DFT-r2SCAN gives Hf3Te in I-4 a volume of 21.9 A^3/atom.
DFT (LDA) predicts that HfTi5N5 in C2/m has a volume of 10.3 A^3/atom.
DFT-r2SCAN predicts that Ra2Pb(AsO4)2 in R-3m has a volume of 16.2 A^3/atom.
r²SCANh gives Sr8MnHf7N16 in C2/m a volume of 14.0 A^3/atom.